First-principles data

MACE-MPA-0 (machine-learned potential) predicts that MoRu3 (Fm-3m) (remark: doubtful: the cell and its end members may not have kept one structure) has an energy of mixing from Mo and Ru in the Im-3m structure of -41.70 meV/atom. MACE-MPA-0 (machine-learned potential) gives RuMo (#221) an energy of mixing from Mo and Ru in the Im-3m structure of 28.71 meV/atom.